First-principles data

EAM (force field) run on CoNiAl3 in P3m1 finished: energy of mixing from Co2Al3 and Ni2Al3 in the P-3m1 structure = 0.604 meV/atom